Calculations on a Mo6W(101) slab (space group I4/mmm) (9.3-Å-thick slab) with HSE06 yield a work function Φ of 3.66 eV.